crystal; space group; system; theory; remark; result; observed
trigonal Hf₆FeGe₂; P31m, trigonal; -; r²SCAN; -; "unit-cell edge length a 7.519 Å; unit-cell parameter c 3.464 Å"; -
tetragonal ScZr₂Ni₂; P4/mbm, tetragonal; (100) face, 14.5 Å slab; HSE12s; -; work function 3.81 eV; -
Bi2SiO5; Cmc21; Ga substituting for Si, 1 in 4; r²SCAN; -; "net magnetic moment of the simulation cell (spin only) 1 Bohr magnetons; highest spin magnetic moment among all atomic sites 0.185 Bohr magnetons"; -
In2ZrCl6; C2/m; (001) surface, 5.7 Å film; SOGGA; -; IP 6.52 eV; -
monoclinic Ba₃In₂Ge₄; C2/m, monoclinic; As atom occupying a Ge lattice site (next to 3 In), 1 out of 12; GGA-PBEsol; -; density of electronic states g(E) within roughly 0.4 eV on either side of the Fermi level 0.301 states/eV per atom; -
orthorhombic PdCu₅Zn₆; Cmmm, orthorhombic; (010) face, 11.4 Å slab; PET-MAD-S 1.6 (machine-learned potential); -; surface energy σ 1.46 J m⁻²; -
tetragonal CoPtNi₂Al₂; P4mm, tetragonal; (110) face, 6.0 Å slab; GGA-PBEsol; -; calculated band-gap energy 0.00 eV; -
perovskite CaHfS₃; -; (100) face, 13.9 Å slab; r²SCAN+SOC; doubtful: it includes the strain energy of another functional's geometry; surface energy σ 0.71 J m⁻²; -
rhombohedral PtNi₃GeSi₃; R3, rhombohedral; Al atom occupying a Ge lattice site, 1 out of 4; HSE; doubtful: the average over energy may be far from the value at the Fermi level itself, and can even change the other way; density of electronic states g(E) within roughly 0.4 eV on either side of the Fermi level 0.257 states/eV per atom; -
tetragonal ordered RhIn₀.₂Al₀.₈; P4/mmm, tetragonal; (101) face, 8.7 Å slab; PET-OMat-S (machine-learned potential); -; surface energy σ 2.13 J m⁻²; -
zinc-blende AlAs; F-43m; (110) surface, 6.0 Å film; r²SCAN; -; CBM depth below vacuum 4.98 eV; AlAs (F-43m): electron affinity 3.5 eV (approximate value)
rhombohedral Ca₂RhAl₃; R-3m, rhombohedral; neutral Rh-on-Al antisite, 24-atom supercell; r²SCAN; -; density of electronic states g(E) within roughly 0.4 eV on either side of the Fermi level 0.522 states/eV per atom; -
monoclinic ordered Sn₀.₂Ge₀.₄Si₀.₄; C2/m, monoclinic; (001) face, hydrogen-terminated film, 11.0 Å thick; HSE03; -; IP 4.75 eV; -
trigonal ScAu₂Zn₂Ga; P-3m1, trigonal; (10-10) face, 11.6 Å slab; HISS; doubtful: it includes the strain energy of another functional's geometry; surface energy σ 1.11 J m⁻²; -
orthorhombic CaRh₂B₂; Fddd, orthorhombic; (010) face, 4.6 Å slab; r²SCAN+SOC; -; density of electronic states g(E) within roughly 0.2 eV on either side of the Fermi level 0.412 states/eV per atom; -
2H-CuAlO₂; P6₃/mmc, hexagonal; Zr atom occupying a Cu lattice site, 1 out of 8; mBEEF; doubtful: it includes the strain energy of another functional's geometry; substitution energy E_sub 0.23 eV; -
tetragonal In₈Al; I4/mmm, tetragonal; (100) face, 5.1 Å slab; HISS; -; work function 4.23 eV; -
tetragonal MgLi₂SiSe₄; I-42m, tetragonal; -; GGA-PBEsol; -; bulk elastic modulus 38 GPa; -
TaNi₃; -; slab cut parallel to the (0001) plane, approximately 13 Å thick, with Co on the outermost Ni sites; r²SCAN; -; magnetic moment per atom 0.19 μB/atom; -
Y3Bi2S; P-3m1; (11-20) surface, 8.4 Å film; HSE; -; density of electronic states g(E) within roughly 0.2 eV on either side of the Fermi level 0.302 states/eV per atom; -
Pd2Ga2Al; P-3m1; -; GGA-PBEsol; -; density of electronic states g(E) within roughly 0.4 eV on either side of the Fermi level 0.251 states/eV per atom; -
Mn2FePtNi4Pd4; P1; -; r²SCAN; -; magnetic moment per atom 1.30 μB/atom; -
Cs4Pb4I7Cl5; Pm; -; GGA-PBEsol; -; cell volume per atom 40.2 Å3/atom; -
Hf3Si2; P4/mbm; Fe substituting for Hf (6-fold site), 1 in 18; HSE; -; "density of electronic states g(E) within roughly 0.4 eV on either side of the Fermi level 0.448 states/eV per atom; spin polarization near EF -1.10 %; net magnetic moment of the simulation cell (spin only) 2.266 Bohr magnetons; highest spin magnetic moment among all atomic sites 3.308 Bohr magnetons"; -
tetragonal LaCoC; P4₂/mmc, tetragonal; neutral Co-site vacancy, 24-atom supercell; HSE; -; density of electronic states g(E) within roughly 0.4 eV on either side of the Fermi level 0.321 states/eV per atom; -
tetragonal Y₂Pt₂Bi; P4/mbm, tetragonal; (100) face, 15.8 Å slab; LDA; -; work function 3.65 eV; -
cubic Mn₃Ir; Pm-3m, cubic; (111) face, 6.2 Å slab; rev-vdW-DF2; doubtful; "density of electronic states g(E) within roughly 0.2 eV on either side of the Fermi level 1.068 states/eV per atom; spin polarization near EF 0.79 %"; -
hexagonal Zr₃Ti₃Sn₂Si; P-62m, hexagonal; Sb atom occupying a Sn lattice site, 25% Sb-doped; r²SCAN+D3(BJ)-ATM; -; density of electronic states g(E) within roughly 0.4 eV on either side of the Fermi level 0.503 states/eV per atom; -
Rb2CuF5; P4/mmm; neutral Rb vacancy, 32-atom cell, from the pure elements; GGA-PBEsol; -; formation energy E_f 5.74 eV; -
cubic TiNb₂Mo; Fm-3m, cubic; (110) face, 9.1 Å slab; SG4; -; work function 4.39 eV; -
ScZr2N3; P-3m1; (10-10) surface, 5.5 Å film; r²SCAN; -; density of electronic states g(E) within roughly 0.2 eV on either side of the Fermi level 0.496 states/eV per atom; -
trigonal MgMn₂O₈; P-3m1, trigonal; atomically thin sheet, 2 layers thick; LDA; -; calculated band-gap energy 1.70 eV; -